{"formula": "indium sulfide", "sg": "#167", "xc": "r2SCAN", "rms atomic displacement of indium per Cartesian direction at 0 K [Å]": 0.041, "rms atomic displacement of sulfur per Cartesian direction at 0 K [Å]": 0.051}